At the PET-MAD-S 1.6 (machine-learned potential) level, SnSi6C [P3m1] shows an elastic constant C44 of 46.15 GPa, a Poisson's ratio (Hill average) of 0.273, a Vickers hardness (empirical estimate) of 7.127 GPa, a longitudinal speed of sound in a polycrystal of 6.826 km/s, a transverse speed of sound in a polycrystal of 3.814 km/s and an elastic Debye temperature of 472.5 K.
At the hybrid DFT (HSE06) level, ordered In0.6Al0.4P0.6As0.4 [R3m] (at 1.5 GPa) (remark: without LO-TO splitting) shows a top optical phonon of 451 cm⁻¹.
At the rVV10 level, ordered In1.5Al0.5Se3 [Cm] shows an energy of formation of -0.54 eV per atom.
At the DFT-PBEsol level, Ba2ScO3 [Immm] shows a density of states within about 0.2 eV of the Fermi level of 0.136 states/eV per atom.
According to LDA (VWN), Gd2BiO2 [I4/mmm] (+2% biaxial strain in the (001) plane) has a net moment of 2.79 μB per atom.
At the SevenNet-l3i5+D3(BJ) (machine-learned potential) level, ordered InP0.2As0.8 [I-4m2] shows an energy of formation of -0.17 eV per atom.
According to BLYP, ordered Si0.5Ge0.125Sn0.375 [P-43m] has a lowest optical phonon at the zone centre (negative if imaginary) of 75.62 cm⁻¹.
At the DFT (LDA) level, Hf2Co [I4/mcm] shows a lowest optical phonon at the zone centre (negative if imaginary) of 69.00 cm⁻¹.
At the HISS+SOC level, ordered Cs0.5K0.5AuF4 [Imm2] shows a calculated band gap of 5.82 eV.
At the PET-OMAD-S (machine-learned potential) level, ScTiSnN [P-3m1] shows a bulk modulus of 120 GPa.
According to r2SCAN+D4, CdBe4S2Se3 [Imm2] has a calculated band gap of 2.69 eV.
According to r2SCAN+SOC, Al4NSb3 [I-42m] has a calculated smallest direct gap of 0.547 eV.
At the MACE-MPA-0 (machine-learned potential) level, Ru5Pt [P-6m2] shows a shear modulus (Hill average) of 174.5 GPa, a Young's modulus (Hill average) of 443.7 GPa, an elastic constant C11 of 611.1 GPa, an elastic constant C12 of 204.9 GPa, an elastic constant C13 of 180.0 GPa and an elastic constant C33 of 558.6 GPa.
According to HSEsol+SOC, MgSnAsSb [R3m] has a calculated smallest direct gap of 0.400 eV.
At the DFT (r2SCAN) level, A15 Cr3Ge (-1.5% biaxial strain in the (111) plane) shows a density of states within about 0.2 eV of the Fermi level of 0.720 states/eV per atom, an energy relative to the unstrained cell of 8.049 meV/atom and a mean in-plane stress, positive in tension of -7.518 GPa.
At the DFT (r2SCAN) level, ordered BaSe1.5S0.5 [P1] shows a lattice constant a of 4.928 Å, a lattice constant b of 5.386 Å, a lattice constant c of 8.578 Å, a density of 4.596 g/cm³, a mean distance to the nearest neighbour of 2.648 Å and a mean distance from Se to its nearest neighbour of 2.380 Å.
At the SevenNet-l3i5 (machine-learned potential) level, V3In [Cmmm] (remark: doubtful: the cell is unstable against strain in DFT) shows a bulk modulus of 168 GPa.
At the optB86b-vdW level, CuV2O6 [P-1] shows a net moment of 0.11 μB per atom.
According to SevenNet-l3i5 (machine-learned potential), W2VC2Si [Cm] has a shear modulus (Hill average) of 70.05 GPa, a Young's modulus (Hill average) of 187.3 GPa, a Poisson's ratio (Hill average) of 0.337, a longitudinal speed of sound in a polycrystal of 5.016 km/s, a transverse speed of sound in a polycrystal of 2.486 km/s and an elastic Debye temperature of 368.1 K.
At the DFT-PBEsol level, ordered Cd0.25Zn0.75Te0.5Se0.5 [Amm2] shows an energy of formation of -0.49 eV per atom.
According to DFT (r2SCAN), NbRu2Al [Fm-3m] (+1.5% uniaxial strain along [111]) has a lowest optical phonon at the zone centre (negative if imaginary) of 196.2 cm⁻¹.
According to DFT-PBEsol, orthorhombic Cu2GeSe3 has a density of states within about 0.2 eV of the Fermi level of 0.155 states/eV per atom, a shear modulus (Hill average) of 27.48 GPa, a Young's modulus (Hill average) of 73.03 GPa, a Poisson's ratio (Hill average) of 0.329, a longitudinal speed of sound in a polycrystal of 4.349 km/s and a transverse speed of sound in a polycrystal of 2.196 km/s. In experiments on it, the longitudinal speed of sound is 4.02 km/s (298 K, ultrasonic) and the transverse speed of sound is 2.41 km/s (298 K, ultrasonic).
According to PET-OMat-S (machine-learned potential), Pb2CdSSe2 [P-3m1] has a lowest optical phonon at the zone centre (negative if imaginary) of 43.28 cm⁻¹.
According to DFT (r2SCAN), CaInAlCl6 [P312] has a mean electron mass of 0.86 electron masses.
According to DFT (r2SCAN), Zn2SnGeBi4 [I-4] has a volume of 33.2 Å³ per atom.
According to r2SCAN+rVV10, MnAgF6 [R-3] (remark: doubtful: it includes the strain energy of another functional's geometry) has an energy of formation of -2.17 eV per atom.
According to DFT-PBEsol, Ca2MgY [P4mm] has an elastic constant C13 of 22.10 GPa, an elastic constant C33 of 31.85 GPa, an elastic constant C44 of 20.06 GPa, a Drude plasma energy (mean over directions) of 2.554 eV, a Drude plasma energy (in the basal plane) of 2.592 eV and a Drude plasma energy (along c) of 2.476 eV.
According to PET-OMat-S (machine-learned potential), ZrCoAs [F-43m] (+2.4% biaxial strain in the (001) plane, other dimensions held) has a lowest optical phonon at the zone centre (negative if imaginary) of 185.1 cm⁻¹.
According to DFT (r2SCAN), WRuCu2 [Cmcm] has a volume of 13.2 Å³ per atom.
At the DFT (r2SCAN) level, Au4TeSe5 [I4/m] (on the lattice of Ag4TeSe5) shows a density of states within about 0.2 eV of the Fermi level of 0.445 states/eV per atom.
According to DFT-PBEsol, InAsO2 [R-3m] (on the lattice of InScO2) has a lowest optical phonon at the zone centre (negative if imaginary) of 95.21 cm⁻¹.
According to DFT-PBEsol, TlHSnF6 [P1] (remark: doubtful) has a hole mass (harmonic mean over directions) of 2.920 m_e.